compound	space group	system	theory	result
V2Pd8As	P-1	-	r2SCAN	density of electronic states g(E) within roughly 0.4 eV on either side of the Fermi level 0.693 states/eV per atom
La2PdCu3As4	P-4m2	neutral O interstitial, 30-atom cell	PBEsol	density of electronic states g(E) within roughly 0.4 eV on either side of the Fermi level 0.301 states/eV per atom
Cu₃AsS₄	I4̄2m, tetragonal	Li substituting for As (Li(As)), substituted fraction x = 1/4	HSE06	density of electronic states g(E) within roughly 0.4 eV on either side of the Fermi level 0.355 states/eV per atom
TaNb₂Mo₅	I4/mmm, tetragonal	neutral interstitial H (Hᵢ), 32-atom simulation cell	r2SCAN	density of electronic states g(E) within roughly 0.4 eV on either side of the Fermi level 0.514 states/eV per atom
Fe14CoPt	Pm-3m	neutral Co-on-Fe antisite (site 1 of 3), 32-atom cell	r2SCAN+rVV10	density of electronic states g(E) within roughly 0.4 eV on either side of the Fermi level 0.537 states/eV per atom; spin polarization near the Fermi level -49.75 %; net spin magnetisation per cell 79.22 μB; maximum local spin moment 2.925 μB
Hf₂V₂C₃N	Pmmm, orthorhombic	neutral vanadium-site vacancy (v(V)) (next to 4 C and 2 N), 32-atom simulation cell	rev-vdW-DF2	density of electronic states g(E) within roughly 0.4 eV on either side of the Fermi level 0.466 states/eV per atom
LaY₄Al₅	P4/mmm, tetragonal	-	r2SCAN	density of electronic states g(E) within roughly 0.4 eV on either side of the Fermi level 0.415 states/eV per atom
Au₇CuIn₂Sb₂	C2/m, monoclinic	neutral Au-on-In antisite defect (Au(In)), 24-atom simulation cell	HSE06	density of electronic states g(E) within roughly 0.4 eV on either side of the Fermi level 0.335 states/eV per atom
InHf₅N₄	C2/m, monoclinic	-	PBEsol	density of electronic states g(E) within roughly 0.4 eV on either side of the Fermi level 0.526 states/eV per atom
Nb₂Te₃Se₃	Pm, monoclinic	-	r2SCAN+D3(BJ)	density of electronic states g(E) within roughly 0.4 eV on either side of the Fermi level 0.417 states/eV per atom; alloy formation enthalpy from the P21/m parent compounds NbTe₃ and NbSe₃ 11.16 meV/atom
La₃Au₂Ag₃	P31m, trigonal	Cu substituting for Au (Cu(Au)), substituted fraction x = 1/6	r2SCAN	density of electronic states g(E) within roughly 0.4 eV on either side of the Fermi level 0.735 states/eV per atom
Pd₃Se₄	P1̄, triclinic	-	HSE06	density of electronic states g(E) within roughly 0.4 eV on either side of the Fermi level 0.369 states/eV per atom